[PBE0-D3(BJ)] gas-phase reaction TaCl4 → TaCl3 + Cl: Ta-Cl bond length to the leaving ligand in the reactant = 2.266 Å, summed Wiberg-Mayer bond order to the departing ligand = 1.06, compliance-based force constant of the bond that breaks = 278 N/m, Bader fragment charge of the leaving ligand before dissociation = -0.56 e, De to unrelaxed fragments = 496 kJ/mol
[PBE0-D3(BJ)] gas-phase reaction Ta(CF3)Cl4 → Ta(CF3)Cl3 + Cl: Ta-Cl bond length to the leaving ligand in the reactant = 2.285 Å, summed Wiberg-Mayer bond order to the departing ligand = 1.01, compliance-based force constant of the bond that breaks = 257 N/m, Bader fragment charge of the leaving ligand before dissociation = -0.51 e, De to unrelaxed fragments = 444 kJ/mol
[PBE0-D3(BJ)] gas-phase reaction TaCl4(NH2) → TaCl3(NH2) + Cl: Ta-Cl bond length to the leaving ligand in the reactant = 2.319 Å, summed Wiberg-Mayer bond order to the departing ligand = 0.93, compliance-based force constant of the bond that breaks = 218 N/m, Bader fragment charge of the leaving ligand before dissociation = -0.57 e, De to unrelaxed fragments = 459 kJ/mol
[PBE0-D3(BJ)] gas-phase reaction TaMeCl4 → TaMeCl3 + Cl: Ta-Cl bond length to the leaving ligand in the reactant = 2.313 Å, summed Wiberg-Mayer bond order to the departing ligand = 0.95, compliance-based force constant of the bond that breaks = 224 N/m, Bader fragment charge of the leaving ligand before dissociation = -0.56 e, De to unrelaxed fragments = 461 kJ/mol